Calculated properties

Task: estimate the HLE17 result for the (110) surface of rock-salt americium monophosphide (8.0 Å film).
Answer: work function 4.00 eV

Q: What does rev-vdW-DF2 give for the (001) surface of Rh₄Ir₅ (Immm, no. 71) (5.7 Å film)?
A: The work function is 5.57 eV.

Q: What does DFT-r2SCAN give for the (100) surface of V8Mo (I4/mmm) (8.9 Å film)?
A: The work function is 3.75 eV.

Task: estimate the DFT-r2SCAN result for the (100) surface of AlPt₂ (Pnma, no. 62) (10.8 Å film).
Answer: work function 4.68 eV

Task: estimate the AM05 result for a (110)-oriented film of GaNi₂Zr (about 8 Å thick).
Answer: work function 3.46 eV

Q: What does r2SCAN+SOC give for the (101̄0) surface of In₃Pt₂Ca₃ (P6̄2m, no. 189) (6.4 Å film)?
A: The work function is 2.99 eV.

Task: estimate the r2SCAN+rVV10 result for the (100) surface of Ni₂ZrSi₂ (I4/mmm, no. 139) (11.2 Å film).
Answer: work function 4.71 eV

Task: estimate the DFT-r2SCAN result for the (100) surface of Bi₂RhCa (P4/nmm, no. 129) (9.0 Å film).
Answer: work function 3.76 eV

Task: estimate the DFT-PBEsol result for the (001) surface of Pd₈BaP₂ (C2/m, no. 12) (15.0 Å film).
Answer: work function 4.84 eV

Task: estimate the rev-vdW-DF2 result for the (110) surface of Al₂PdLa₂ (C2/m, no. 12) (8.4 Å film).
Answer: work function 3.35 eV

Task: estimate the DFT-r2SCAN result for the (110) surface of VPd2Cu (P4/mmm) (7.7 Å film).
Answer: work function 4.58 eV

Task: estimate the DFT-HSE06 result for the (100) surface of CuPtSrAs₂ (P4/nmm, no. 129) (8.7 Å film).
Answer: work function 4.00 eV

Task: estimate the DFT-HSE06 result for the (100) surface of Ga₂Au₈Sc (P1̄, no. 2) (9.9 Å film).
Answer: work function 4.72 eV

Task: estimate the DFT-r2SCAN result for the (110) surface of Ru₂Ti₃ (P4/mmm, no. 123) (6.5 Å film).
Answer: work function 4.47 eV

Q: What does DFT-r2SCAN give for the (0001) surface of Co3Ni (P63/mmc) (7.9 Å film)?
A: The work function is 4.92 eV.

Task: estimate the DFT-PBEsol result for the (001) surface of SrIrO4 (C2/c) (7.6 Å film).
Answer: work function 5.12 eV

Q: What does DFT-HSE06 give for the (112̄0) surface of CuPdBa₂P₂ (P6̄m2, no. 187) (4.2 Å film) (remark: doubtful)?
A: The work function is 2.84 eV.

Task: estimate the DFT (LDA) result for the (110) surface of MnCrVSi (F4̄3m, no. 216) (8.0 Å film) (remark: doubtful).
Answer: work function 4.69 eV

Q: What does DFT-PBEsol give for a (100) film of FePt2Ni (about 9 Å thick, with Ru for the outermost Fe)?
A: The work function is 5.32 eV.

Task: estimate the r2SCAN+rVV10 result for a sheet of Li2HOCl (P4mm) (3 layers) (remark: doubtful).
Answer: work function 8.91 eV

Q: What does DFT-r2SCAN give for the (100) surface of Zn₂Ag₄Ca (I4/mmm, no. 139) (10.4 Å film)?
A: The work function is 3.98 eV.

Task: estimate the DFT-r2SCAN result for the (112̄0) surface of NiLaSi₂ (R3̄m, no. 166) (5.9 Å film).
Answer: work function 3.55 eV

Q: What does rev-vdW-DF2 give for the (110) surface of Zn₄Ru (I4/m, no. 87) (17.7 Å film)?
A: The work function is 3.68 eV.

Task: estimate the MS-PBEl result for the (101̄0) surface of AlGa₂Pt₂ (P3̄m1, no. 164) (11.0 Å film).
Answer: work function 4.76 eV